Computed values

| formula | symmetry | theory | cell volume per atom [Å³ per atom] |
|---|---|---|---|
| CdZnGa₄O₈ | No. 216 | DFT (PBEsol) | 11 |